Simulation summary

| Compound | Symmetry | System | Functional | Remark | Specific surface energy [J m⁻²] |
|---|---|---|---|---|---|
| MgCdSe2 | R-3m | (11-20) surface, 5.9 Å film | DFT-PBEsol | - | 0.79 |
| orthorhombic BaSe3 | #63 | (0 0 1) facet, 14.6 Å thin film | DFT-HSE06 | - | 0.20 |
| monoclinic ordered Ga1.5Al0.5NAs | #8 | (0 1 0) facet, 7.1 Å thin film | DFT-HSE06 | doubtful: it includes the strain energy of another functional's geometry | -0.01 |
| tetragonal Co8Cu | #139 | (0 0 1) facet, 5.2 Å thin film | DFT-r2SCAN | - | 2.41 |
| BaLa2Pt | R-3m | (11-20) surface, 10.6 Å film | DFT-r2SCAN | - | 0.69 |
| CdCo2F6 | P-31m | (10-10) surface, 13.4 Å film | DFT-HSE06 | - | 0.71 |
| trigonal ordered PbSn2S1.5Se1.5 | #164 | (10-10) facet, 7.2 Å thin film | DFT-r2SCAN | - | 0.24 |
| Rh4Cu | R-3m | (10-11) surface, 4.6 Å film | DFT-PBEsol | - | 2.63 |
| PbO2 | Pnma | (001) surface, 11.3 Å film | BEEF-vdW | doubtful: it includes the strain energy of another functional's geometry | 1.08 |
| tetragonal MnFe2Ni | #99 | (1 1 0) facet, 5.2 Å thin film | HISS | doubtful: it includes the strain energy of another functional's geometry | 0.13 |
| trigonal ordered Sr0.5Ca0.5CuAs | #164 | (11-20) facet, 4.2 Å thin film | SevenNet-0 (machine-learned potential) | - | 0.81 |
| wolframite-type ScTaO4 | #13 | (1 1 0) facet, 3.7 Å thin film | DFT-PBEsol | - | 1.11 |
| tetragonal HfCu4Zn4 | #139 | (1 1 0) facet, 11.9 Å thin film | DFT-HSE06 | doubtful: it includes the strain energy of another functional's geometry | 1.14 |
| Nb5Te | Cmmm | (010) surface, 6.9 Å film | DFT-r2SCAN | - | 2.91 |
| Sc2CuGa3 | P3m1 | (11-20) surface, 6.3 Å film | HISS | doubtful: it includes the strain energy of another functional's geometry | 1.57 |
| MnP-type PdSi | - | (1 1 0) facet, 5.8 Å thin film | PET-OMat-S (machine-learned potential) | - | 1.17 |